DFT results

AgAs2AuSr2 (P-6m2, No. 187) by PBE → density ρ 6.824 g/cm³, nearest-neighbor distance averaged over all atoms 2.879 Å, a-axis lattice constant 4.550 Å, cell length c 8.550 Å, average nearest-neighbor distance at the 3-coordinate As site 2.627 Å
NbTi2W3N6 (P3m1) by r2SCAN → density ρ 11.31 g/cm³, nearest-neighbor distance averaged over all atoms 2.165 Å, a-axis lattice constant 2.871 Å, cell length c 16.94 Å
Sn2SbVO6 (Pmm2) by PBEsol → density ρ 5.942 g/cm³, nearest-neighbor distance averaged over all atoms 1.977 Å, a-axis lattice constant 3.942 Å, lattice constant b 7.741 Å, cell length c 4.636 Å, average nearest-neighbor distance at the 6-coordinate Sn site 2.543 Å
Hg4SSe3 (P-43m, No. 215) by r2SCAN → density ρ 7.726 g/cm³, nearest-neighbor distance averaged over all atoms 2.622 Å, a-axis lattice constant 6.129 Å, average nearest-neighbor distance at the 4-coordinate Hg site 2.655 Å